First-principles data

LAK on r2SCAN geometries gives an O atom (neighbours Ga at 1.82 Å (which has 3 O), Ga at 1.84 Å (4 O), In at 2.27 Å (5 O); 3.22 Å from the defect) at an O vacancy (charge +1; the missing O was bonded to 1 In, 2 Ga and 1 Zn; nearest metals Ga at 1.9 Å, Ga at 2.1 Å, In at 2.3 Å, Zn at 2.5 Å and Ga at 2.9 Å) in low-density amorphous structure of InGaZnO4 at 4.75 grams per cubic centimetre (remark: not checked against measurements; a learned potential made the glass; this form is never the stable one in HSE06) an isotropic ¹⁷O hyperfine coupling of -64.4 MHz, a principal ¹⁷O hyperfine value (smallest in size) of -52.9 MHz, a principal ¹⁷O hyperfine value (middle in size) of -53.5 MHz and a principal ¹⁷O hyperfine value (largest in size) of -86.7 MHz.